{"compound": "F6 K1 Na2 Sb1", "space_group": "R3, No. 146", "method": "r²SCAN", "energy above the convex hull [meV atom⁻¹]": 35, "cohesive energy per atom [eV per atom]": 3.88, "ρ_calc [g/cc]": 3.48, "formation energy with SOC [eV per atom]": -2.792}
{"compound": "Ga6 La1 Mg2", "space_group": "Immm, No. 71", "method": "r²SCAN", "nearest-neighbour Ga–Ga distance [Å]": 2.52, "distance between the nearest magnesium and gallium atoms [Å]": 2.68, "distance between the nearest lanthanum and gallium atoms [Å]": 3.16}
{"compound": "Mo1 Pd3 Pt4", "space_group": "I4/mmm, No. 139", "method": "r²SCAN", "unscreened Drude plasma energy [eV]": 4.39, "smallest eigenvalue of the unscreened plasma frequency tensor [eV]": 3.66, "−ε1/ε2 at 633 nm": 0.62, "solar energy absorption of an opaque layer [%]": 27, "visible light transmittance of a 10 nm film [%]": 15, "spectral width of the hyperbolic regime [eV]": 0.00}
{"compound": "BeAl2SiN4", "space_group": "I-42m", "method": "r²SCAN", "rigidity modulus [GPa]": 149, "elastic modulus (E) [GPa]": 365, "Poisson's ratio ν": 0.22, "ρ_calc [g/cc]": 3.25, "incompressibility K [GPa]": 219, "universal elastic anisotropy (AU)": 0.86}
{"compound": "Ag1 Au1 F4", "space_group": "I4/mcm, No. 140", "method": "r²SCAN", "electron effective mass m* [m_0]": 1.90}
{"compound": "Tl3PbPu2S6", "space_group": "C2/m", "method": "r²SCAN+rVV10", "distance between the nearest plutonium and sulfur atoms [Å]": 2.73, "distance between the nearest lead and sulfur atoms [Å]": 2.93, "distance between the nearest thallium and sulfur atoms [Å]": 3.12}
{"compound": "Sr2MgWN4", "space_group": "Pmmn", "method": "r²SCAN", "mean atomic volume [Å^3/atom]": 16.2}
{"compound": "Ca3 La1 Sn2", "space_group": "Pmc2₁, No. 26", "method": "r²SCAN", "compression modulus [GPa]": 38}
{"compound": "V1 Zn1 Zr2", "space_group": "P4/mmm, No. 123", "method": "r²SCAN", "largest sphere-integrated spin magnetisation [Bohr magnetons]": 2.39}
{"compound": "Pd4 Ti5 V1", "space_group": "P4/mmm, No. 123", "method": "r²SCAN", "unscreened Drude plasma energy [eV]": 3.55, "smallest eigenvalue of the unscreened plasma frequency tensor [eV]": 2.72, "lowest plasmon frequency [eV]": 11.23, "−ε1/ε2 at 633 nm": 0.33, "solar energy absorption of an opaque layer [%]": 38, "visible light transmittance of a 10 nm film [%]": 29}
{"compound": "SrPt3Ge2", "space_group": "P6/mmm", "method": "r²SCAN", "Re(ε) at 633 nm": -7.8, "Im(ε) at 633 nm": 13}
{"compound": "Rb2KAg3As2", "space_group": "R-3m", "method": "r²SCAN+rVV10", "energy above the convex hull [meV atom⁻¹]": 28, "cohesive energy per atom [eV per atom]": 2.67, "ρ_calc [g/cc]": 4.94}